1. amorphous InGaZnO$_{4}$, O atom (neighbours Zn at 1.94 Å (which has 4 O), Zn at 2.04 Å (4 O), In at 2.16 Å (5 O), In at 2.17 Å (6 O); 3.98 Å from the defect) at an O vacancy (charge 0; the missing O was bonded to 1 In, 1 Ga and 1 Zn; nearest metals Zn at 1.6 Å, Ga at 1.9 Å, In at 1.9 Å, Ga at 2.6 Å and Ga at 3.0 Å), 1 eV broadening applied, energy calibrant: measured ZnO peak: r2SCAN with half a core hole (remark: not checked against measurements; a learned potential made the glass) peak absorption cross section at the oxygen K edge (1st peak out of 3) 1.02 Mb, σ$_{abs}$ at O K-edge peak 2 of 3 0.98 Mb, O K-edge absorption cross section at the 3rd of 3 peaks 0.69 Mb